| crystal | space group | theory | interband ε2 (0.5 eV) | interband ε2 (0.75 eV) | interband ε2 (1 eV) | interband ε2 (1.25 eV) | interband ε2 (1.5 eV) | interband ε2 (2 eV) |
|---|---|---|---|---|---|---|---|---|
| Cu$_4$CaAs$_2$ | R-3m, No. 166 | r²SCAN | 14 | 4.5 | 2.5 | 3.7 | 12 | 21 |